First-principles data

GaAlN2 [P3m1] by GGA-PBE => lattice parameter along the a axis 3.172 Å, c 5.143 Å, density 4.623 g/cc, mean NN distance 1.922 Å
S [P3₁21, no. 152], +0.75% (0001) biaxial strain by PBE+D3(BJ) => lattice parameter along the a axis 4.359 Å, c 4.405 Å, density 2.203 g/cc, mean NN distance 2.076 Å, shortest center-to-vertex distance in the S coordination polyhedron 2.076 Å, longest S–X distance (X = first-shell neighbor) 2.076 Å; vs observed: unstrained S (Fddd): density 2.1 g/cm³ (293 K)
30R-SZn, starting from R3m structure 1 by GGA-PBEsol => lattice parameter along the a axis 3.789 Å, c 92.88 Å, density 4.204 g/cc, mean NN distance 2.320 Å, smallest separation between any zinc atom and another atom 2.319 Å; vs observed: SZn (phase not stated): density 4.1 g/cm³ (Ag-activated, small amount)
Nb2Mo2SSe7 [P3m1], -0.5% biaxial strain in the (0001) plane by PBE+D3(BJ) => lattice parameter along the a axis 3.319 Å, c 25.10 Å, density 6.677 g/cc, mean NN distance 2.536 Å, shortest center-to-vertex distance in the Mo coordination polyhedron 2.534 Å, longest Mo–X distance (X = first-shell neighbor) 2.536 Å
BaO₆PbZr₂ [Amm2, no. 38], at p = 6 GPa by r2SCAN meta-GGA => lattice parameter along the a axis 8.264 Å, b-axis length 5.850 Å, c 5.897 Å, density 7.257 g/cc, mean NN distance 2.155 Å, ΔV/V0 -3.623 %
HfSnSe4 [P4/mmm], at 1 GPa by r2SCAN meta-GGA => lattice parameter along the a axis 4.615 Å, c 6.855 Å, density 6.974 g/cc, mean NN distance 2.817 Å, shortest center-to-vertex distance in the Sn coordination polyhedron 2.965 Å, longest Sn–X distance (X = first-shell neighbor) 2.965 Å
AgAlCu₂ [R3m, no. 160], at p = 1.5 GPa by r2SCAN meta-GGA => lattice parameter along the a axis 4.235 Å, c 20.86 Å, density 8.053 g/cc, mean NN distance 2.527 Å, shortest center-to-vertex distance in the Cu coordination polyhedron 2.425 Å, longest Cu–X distance (X = first-shell neighbor) 3.113 Å
Ge₂N₈Si₂SnZr [Pm, no. 6], -1.5% (010) biaxial strain by GGA-PBE => lattice parameter along the a axis 8.144 Å, b-axis length 3.168 Å, c 8.181 Å, density 4.738 g/cc, mean NN distance 1.820 Å, shortest center-to-vertex distance in the Sn coordination polyhedron 1.992 Å
LaTe₆Y [Amm2, no. 38] by PBE+D3(BJ) => lattice parameter along the a axis 4.319 Å, b-axis length 4.317 Å, c 25.64 Å, density 6.900 g/cc, mean NN distance 3.122 Å, shortest center-to-vertex distance in the La coordination polyhedron 3.216 Å
HgO₄S [F4̄3m, no. 216] by GGA-PBE => lattice parameter along the a axis 8.505 Å, density 3.203 g/cc, mean NN distance 1.600 Å, shortest center-to-vertex distance in the Hg coordination polyhedron 2.203 Å, longest Hg–X distance (X = first-shell neighbor) 2.203 Å; vs observed: HgO4S (orthorhombic, Pmn21): density 6.47 g/cm³ (298 K)
HgNPSi [P3m1, no. 156] by GGA-PBE => lattice parameter along the a axis 3.638 Å, c 6.194 Å, density 6.401 g/cc, mean NN distance 2.003 Å
N₂TaW [Pmm2, no. 25] by r2SCAN meta-GGA => lattice parameter along the a axis 2.881 Å, b-axis length 8.699 Å, c 5.011 Å, density 15.58 g/cc, mean NN distance 2.201 Å, shortest center-to-vertex distance in the W coordination polyhedron 2.191 Å
S₂Se₂TiZr [P3m1, no. 156], -2% (0001) biaxial strain by PBE+D3(BJ) => lattice parameter along the a axis 3.491 Å, c 11.67 Å, density 4.868 g/cc, mean NN distance 2.514 Å, shortest center-to-vertex distance in the Zr coordination polyhedron 2.513 Å, longest Zr–X distance (X = first-shell neighbor) 2.658 Å
beta-AlCo, at p = 9 GPa by r2SCAN meta-GGA => lattice parameter along the a axis 2.783 Å, density 6.622 g/cc, mean NN distance 2.410 Å, shortest center-to-vertex distance in the Co coordination polyhedron 2.410 Å, longest Co–X distance (X = first-shell neighbor) 2.410 Å, ΔV/V0 -4.051 %; vs observed: AlCo (CsCl type, Pm-3m) at ambient pressure: a = 2.86 Å; AlCo (cubic, Pm-3m) at ambient pressure: density 6.04 g/cm³ (theoretical density)
Ti2Sn3S5Se5 [P3m1] by PBE+D3(BJ) => lattice parameter along the a axis 3.644 Å, c 29.21 Å, density 4.979 g/cc, mean NN distance 2.576 Å, shortest center-to-vertex distance in the S coordination polyhedron 2.444 Å, longest S–X distance (X = first-shell neighbor) 2.582 Å
Pt3Zn3SnSb [Pmm2] by GGA-PBE => lattice parameter along the a axis 4.879 Å, b-axis length 6.144 Å, c 4.655 Å, density 12.16 g/cc, mean NN distance 2.682 Å, shortest center-to-vertex distance in the Sb coordination polyhedron 2.718 Å
Co₂Ni₂Pd [R3̄m, no. 166], at p = 5 GPa by GGA-PBEsol => lattice parameter along the a axis 2.523 Å, c 30.45 Å, density 10.14 g/cc, mean NN distance 2.432 Å, shortest center-to-vertex distance in the Ni coordination polyhedron 2.409 Å, longest Ni–X distance (X = first-shell neighbor) 2.523 Å
BaNb4V2O16 [Amm2] by PBE+U => lattice parameter along the a axis 3.829 Å, b-axis length 10.38 Å, c 15.35 Å
Ca₃CdF₈ [Cmmm, no. 65], uniaxial strain ∥ [001]: -2% by GGA-PBE => lattice parameter along the a axis 7.885 Å, b-axis length 11.05 Å, c 3.816 Å, density 3.840 g/cc, mean NN distance 2.362 Å, shortest center-to-vertex distance in the Ca coordination polyhedron 2.361 Å
Cl₃Y [P6₃/m, no. 176], at p = 2 GPa by r2SCAN meta-GGA => lattice parameter along the a axis 7.255 Å, c 4.008 Å, density 3.549 g/cc, mean NN distance 2.772 Å, shortest center-to-vertex distance in the Y coordination polyhedron 2.772 Å, longest Y–X distance (X = first-shell neighbor) 2.883 Å; vs observed: Cl3Y (C2/m) at ambient pressure: density 2.67 g/cm³
Ge₁₅Sn [P3m1, no. 156] by GGA-PBEsol => lattice parameter along the a axis 4.052 Å, c 26.60 Å, density 5.305 g/cc, mean NN distance 2.469 Å
Mg3Zn5S8 [Pm], +1% biaxial strain in the (100) plane by r2SCAN meta-GGA => lattice parameter along the a axis 6.667 Å, b-axis length 3.915 Å, c 12.80 Å, density 3.261 g/cc, mean NN distance 2.361 Å, shortest center-to-vertex distance in the Zn coordination polyhedron 2.332 Å
HfO₁₂Pb₄Sn₂Zr [Amm2, no. 38], -1% (100) biaxial strain by GGA-PBEsol => lattice parameter along the a axis 8.215 Å, b-axis length 8.122 Å, c 8.273 Å, density 9.193 g/cc, mean NN distance 2.124 Å, shortest center-to-vertex distance in the O coordination polyhedron 1.972 Å
C₄Ta₂TiV [Pmmm, no. 47], -1.6% (010) biaxial strain by GGA-PBEsol => lattice parameter along the a axis 3.026 Å, b-axis length 4.366 Å, c 6.055 Å, density 10.56 g/cc, mean NN distance 2.134 Å, shortest center-to-vertex distance in the C coordination polyhedron 2.127 Å
CoMnNiS₄ [Imma, no. 74] by GGA-PBE => lattice parameter along the a axis 6.625 Å, b-axis length 6.785 Å, c 9.474 Å, density 4.692 g/cc, mean NN distance 2.210 Å
Co₄NdP₁₂ [Im3̄, no. 204] by GGA-PBE => lattice parameter along the a axis 7.816 Å
C₂TaW [R3̄m, no. 166] by GGA-PBE => lattice parameter along the a axis 3.135 Å, c 15.31 Å, density 14.87 g/cc, mean NN distance 2.209 Å
AsGaLa₂Ni₂ [Imm2, no. 44] by GGA-PBEsol => lattice parameter along the a axis 4.088 Å, b-axis length 4.122 Å, c 14.50 Å, density 7.339 g/cc, mean NN distance 2.628 Å, shortest center-to-vertex distance in the Ga coordination polyhedron 2.402 Å
B₆N₅P [R32, no. 155], at p = 2 GPa by rev-vdW-DF2 => lattice parameter along the a axis 4.563 Å, c 19.47 Å, density 2.353 g/cc, mean NN distance 1.498 Å, shortest center-to-vertex distance in the B coordination polyhedron 1.422 Å, longest B–X distance (X = first-shell neighbor) 1.522 Å
Mo₇N₈W [P3m1, no. 156], -1.5% (0001) biaxial strain by GGA-PBE => lattice parameter along the a axis 5.658 Å, c 5.719 Å, density 10.13 g/cc, mean NN distance 2.141 Å, shortest center-to-vertex distance in the N coordination polyhedron 2.120 Å, longest N–X distance (X = first-shell neighbor) 2.213 Å
Ba₂SSe₃Sn₂ [I4/mmm, no. 139], at p = 1 GPa by r2SCAN meta-GGA => lattice parameter along the a axis 6.260 Å, c 12.58 Å, density 5.261 g/cc, mean NN distance 3.107 Å, mean bond length between the Ba site and its 6 nearest neighbours 3.135 Å
MoO₉Te₂ [Cmmm, no. 65], at p = 9 GPa by GGA-PBEsol => lattice parameter along the a axis 7.110 Å, b-axis length 12.52 Å, c 3.741 Å, density 4.937 g/cc, mean NN distance 1.874 Å, mean bond length between the Te site and its 6 nearest neighbours 1.885 Å